Simulation summary

Sc3AgAl2 (P4/mmm); HISS (remark: doubtful: it relaxed to a cell whose proportions differ from the given one's by over 8%); min. optical phonon freq. at Γ (imag. as negative): 99.25 cm-1
GeSiN2O (Cm), +0.5% isotropic strain within the (001) plane; PBEsol; volume: 13.0 Å³ per atom
La7GaO12 (P1); PBEsol; electron effective mass: 0.60 m₀
SrGe4Se2S3 (Immm); r2SCAN (remark: doubtful); mean electronic dielectric constant ε_∞: 20.41; static refractive index n(0) averaged over directions: 4.518
Sn4SSeTe2 (Pmm2), lattice fixed to that of Pb4SSeTe2; HSE06; theoretical smallest valence-to-conduction band gap at the same k-point: 0.232 eV
ordered Sn0.5Ge0.5 (P4/nmm); HSE06; theoretical band gap E_g: 0.00 eV
Zn2OS (I-42d); PBEsol; electron effective mass: 0.15 m₀
Cu2InAlSeS3 (P1); LDA; volume: 19.7 Å³ per atom
Mg2PbSnTe4 (P2/m); r2SCAN; theoretical smallest valence-to-conduction band gap at the same k-point: 0.223 eV
ZrV3 (Fm-3m), on the lattice of TiV3; r2SCAN+SOC; density of states within about 0.2 eV of the Fermi energy: 1.426 states/eV per atom; ⟨v_F⟩: 3.795 10⁵ m/s
HfTaNbSi6 (P2); PBEsol; B_0: 177 GPa
Li4BaBi2 (R-3m); LDA (remark: doubtful: it includes the strain energy of another functional's geometry); ΔH_f: -0.74 eV per atom
Ru4ZrGe3 (Im-3m); rev-vdW-DF2; volume: 14.8 Å³ per atom
Sn4CGe3 (Amm2); PBEsol; density of states within about 0.4 eV of the Fermi energy: 0.310 states/eV per atom; maximum phonon frequency at Γ (simulation cell): 469.5 cm-1
Ta2V2WCr (P4mm); LDA (VWN); density of states within about 0.2 eV of the Fermi energy: 1.135 states/eV per atom
NbCo2B2 (I4/mmm); r2SCAN; ΔH_f: -0.50 eV per atom